post-spinel NaCrTiO4 | r2SCAN+U | magnetic moment per atom: 0.00 μ_B/atom
CsSnI3 (P63) | HSE | magnetic moment per atom: 0.00 μ_B/atom
SrLaO2Br (Cmmm) | r2SCAN+D3 | magnetic moment per atom: 0.00 μ_B/atom
Cr2SbO6 (P42/mnm) | r2SCAN+U | magnetic moment per atom: 0.56 μ_B/atom
PaHf2O6 (P42/mnm) | GGA-PBE | magnetic moment per atom: 0.11 μ_B/atom
Ba2TaO3N (Cmme) | r²SCAN | magnetic moment per atom: 0.00 μ_B/atom
TiVO3 (R3c) | r2SCAN+rVV10 | magnetic moment per atom: 0.00 μ_B/atom
Mn2Fe2NiZn (P4/nmm) | r²SCAN | magnetic moment per atom: 0.00 μ_B/atom
KAgH2 (I4/mcm) | r2SCAN+rVV10 | magnetic moment per atom: 0.00 μ_B/atom
K5Fe3Cl12 (Fmm2) | r2SCAN+U+rVV10 | magnetic moment per atom: 0.00 μ_B/atom
CoNiPt4 (C2/m) | r²SCAN | magnetic moment per atom: 0.76 μ_B/atom
NaHgSb (P63/mmc) | r²SCAN | magnetic moment per atom: 0.00 μ_B/atom